DFT results

## monoclinic ThSe2Cl2 (C2/m), sheet, 3 layers thick
vdW-DF-cx results
ionization energy: 5.8 eV

## orthorhombic tin selenide (Sn2Se3) (Pnma), (010)-oriented surface, 6.0 Å thick film
HSE03 results
remark: doubtful: the cells may differ in a second way, such as a distortion that only some of them made, so their differences needn't come from the stated change
ionization energy: 6.1 eV

## monoclinic ordered In0.2Ga0.6Al0.2Sb (Cm), (010)-oriented surface, 4.4 Å thick film
hybrid DFT (HSE06) results
ionization energy: 5.3 eV

## sigma-Ni2P2O7 (P21/c), (010) surface, 9.8 Å film
DFT-PBEsol results
remark: not the ground state
ionization energy: 6.4 eV

## InGa3N2As2 (Cm), (010) surface, 7.2 Å film
hybrid DFT (HSE06) results
ionization energy: 5.2 eV

## tetragonal potassium thallium chloride (KTlCl4) (I41/a), (001)-oriented surface, 3.8 Å thick film
PBEsol+D3(BJ) results
ionization energy: 7.5 eV

## monoclinic GeAsSe (C2/m), sheet, 2 layers thick
HSE06+D3 results
ionization energy: 5.2 eV

## tetragonal aluminum nitride (AlN) (P42/mnm), (110)-oriented surface, 5.6 Å thick film
hybrid DFT (HSE06) results
ionization energy: 6.7 eV
observed: AlN (P63mc): ionisation energy 9.5 eV (air-exposed epitaxial film, unchanged after sputter and anneal, synchrotron ARUPS)

## GaAlBi2 (R3m), (11-20) surface, 11.2 Å film
DFT (r2SCAN) results
ionization energy: 4.3 eV

## monoclinic MgSnAt4 (C2/m), sheet, layer number N = 1
r2SCAN+D3(BJ) results
ionization energy: 5.4 eV

## orthorhombic ordered Mg0.2Zn0.8Se0.8Te0.2 (Imm2), (010)-oriented surface, 8.2 Å thick film
HSE12 results
ionization energy: 6.2 eV

## orthorhombic silver cobalt fluoride (AgCoF4) (Cmmm), (010)-oriented surface, 7.2 Å thick film
DFT (r2SCAN) results
remark: not the ground state
ionization energy: 7.5 eV

## perovskite BiInO3 (Pna21), (100)-oriented surface, 6.0 Å thick film
PBEsol+D3 results
ionization energy: 6.1 eV

## trigonal ordered ZnS0.25Se0.75 (P3m1), (11-20)-oriented surface, 7.9 Å thick film
hybrid DFT (HSE06) results
ionization energy: 6.6 eV

## monoclinic niobium tin sulfide (Nb2Sn3S10) (C2/m), sheet, 2 layers thick
rev-vdW-DF2 results
ionization energy: 6.1 eV

## monoclinic strontium phosphide (SrP2) (P21/c), (001)-oriented surface, 8.9 Å thick film
vdW-DF3-opt2 results
remark: doubtful: the cells may differ in a second way, such as a distortion that only some of them made, so their differences needn't come from the stated change
ionization energy: 3.8 eV

## orthorhombic KIO2F2 (Pca21), (100)-oriented surface, 12.4 Å thick film
hybrid DFT (HSE06) results
ionization energy: 7.1 eV

## hexagonal yttrium lutetium scandium oxide (Y2LuScO6) (P-6m2), (11-20)-oriented surface, 3.6 Å thick film
r2SCAN+D3(BJ)-ATM results
ionization energy: 5.5 eV

## Zr2TiS4Se2 (Cm), sheet, 1 layer
HSE03 results
remark: doubtful
ionization energy: 6.3 eV

## MnGa2O4 (C2/m), (110) surface, 5.7 Å film
r2SCAN+rVV10 results
remark: not the ground state
ionization energy: 4.6 eV

## orthorhombic BeSiN2 (Pna21), (010)-oriented surface, 8.6 Å thick film
hybrid DFT (HSE06) results
ionization energy: 7.2 eV

## orthorhombic Mg2GeO4 (Pbam), (110)-oriented surface, 8.9 Å thick film
MS-PBEl results
ionization energy: 5.0 eV

## trigonal ordered LiNbSe1.5S0.5 (P3m1), (11-20)-oriented surface, 5.2 Å thick film
hybrid DFT (HSE06) results
ionization energy: 4.9 eV

## InAl4P4As (R3m), (11-20) surface, 7.9 Å film
LAK results
ionization energy: 6.0 eV

## GeTe2 (I-42d), (110) surface, 8.2 Å film
DFT-PBEsol results
ionization energy: 4.3 eV

## tetragonal cesium silver bromide (CsAgBr2) (P4/nmm), (100)-oriented surface, 10.4 Å thick film
DFT (LDA) results
ionization energy: 5.6 eV

## NiAs-type BaO (P63/mmc), (11-20)-oriented surface, 7.5 Å thick film
r2SCAN+rVV10 results
ionization energy: 1.9 eV
observed: BaO (Fm-3m): ionisation energy 5 eV (photoemission threshold)

## cubic Ca8PN4 (F-43m), (001)-oriented surface, 10.5 Å thick film
vdW-DF-C09 results
ionization energy: 1.0 eV

## rhombohedral ordered Hg0.6Zn0.4Te (R3m), (11-20)-oriented surface, 4.5 Å thick film
hybrid DFT (HSE06) results
ionization energy: 5.6 eV

## AuTlBr4 (C2/m), sheet, 2 layers
HISS+SOC results
ionization energy: 7.6 eV

## BiSbTe3, neutral Bi-on-Sb antisite in a sheet, 20-atom cell
PBE0@PBE results
ionization energy: 5.8 eV

## rhombohedral Sb2STe2 (R-3m), sheet, 2 layers thick
r2SCAN+rVV10 results
ionization energy: 5.0 eV